IrSi (space group P2_1/c), (001) in-plane biaxial strain of +2.4%; BEEF-vdW; density of states within about 0.2 eV of the Fermi level: 0.094 states/eV per atom; energy relative to the unstrained cell: 16.75 meV/atom; mean in-plane stress, positive in tension: 7.742 GPa
BaCuZn2 (space group R3m); vdW-DF-C09; density of states within about 0.2 eV of the Fermi level: 0.565 states/eV per atom; mean Fermi velocity: 5.616 10⁵ m/s; energy relative to the Cmcm structure: 10.08 meV/atom
Pd3Ni3Ge2Si2 (space group Cm); DFT (PBEsol); density of states within about 0.2 eV of the Fermi level: 0.418 states/eV per atom
Fe3CoSi4 (space group R3); HSE12s; density of states within about 0.2 eV of the Fermi level: 0.243 states/eV per atom; spin polarisation near the Fermi level: -22.46 %; largest spin moment on one atom: 2.648 μB
YLu2Au3 (space group P4/mmm); hybrid DFT (HSE06); density of states within about 0.2 eV of the Fermi level: 0.415 states/eV per atom
Zr2CrAg (space group P4/mmm), on the lattice of Zr2MoAg; DFT (LDA); density of states within about 0.2 eV of the Fermi level: 1.048 states/eV per atom; mean Fermi velocity: 2.947 10⁵ m/s
Zr3Se (space group Cmcm); hybrid DFT (HSE06); density of states within about 0.2 eV of the Fermi level: 0.369 states/eV per atom
MgTi3Ru4 (space group R-3m), -1% biaxial strain in the (0001) plane; r2SCAN+SOC; density of states within about 0.2 eV of the Fermi level: 0.657 states/eV per atom; energy relative to the unstrained cell: 2.764 meV/atom; mean in-plane stress, positive in tension: -3.078 GPa
TaCo2 (space group Fd-3m), (001) in-plane biaxial strain of -1.5%; hybrid DFT (HSE06); density of states within about 0.2 eV of the Fermi level: 0.604 states/eV per atom; spin polarisation near the Fermi level: 41.18 %; largest spin moment on one atom: 1.851 μB
Cd2TeCl2 (space group P-3m1); DFT (LDA); density of states within about 0.2 eV of the Fermi level: 0.090 states/eV per atom; shear modulus (Hill average): 18.06 GPa; Young's modulus (Hill average): 47.31 GPa; elastic constant C11: 76.85 GPa; elastic constant C12: 35.99 GPa; elastic constant C13: 30.35 GPa
ZrTiVN3 (space group P3m1), (11-20) in-plane biaxial strain of -3%; DFT (PBEsol); density of states within about 0.2 eV of the Fermi level: 0.510 states/eV per atom; energy relative to the unstrained cell: 33.04 meV/atom; mean in-plane stress, positive in tension: -18.19 GPa
HfNi2Si2 (space group I4/mmm); TPSS; density of states within about 0.2 eV of the Fermi level: 0.514 states/eV per atom
BaCoF6 (space group R-3m); DFT (PBEsol); density of states within about 0.2 eV of the Fermi level: 0.852 states/eV per atom; spin polarisation near the Fermi level: -99.98 %; largest spin moment on one atom: 0.744 μB
HfRh6Sn (space group P4/mmm); DFT (PBEsol); density of states within about 0.2 eV of the Fermi level: 0.903 states/eV per atom
AgScInAl (space group Pmmm); hybrid DFT (HSE06); density of states within about 0.2 eV of the Fermi level: 0.401 states/eV per atom; mean Fermi velocity: 8.323 10⁵ m/s
NbTa2Fe3 (space group P4/mmm); DFT (PBEsol); density of states within about 0.2 eV of the Fermi level: 0.806 states/eV per atom; spin polarisation near the Fermi level: 62.65 %; shear modulus (Hill average): 68.51 GPa; Young's modulus (Hill average): 187.2 GPa; elastic constant C11: 337.3 GPa; elastic constant C12: 181.3 GPa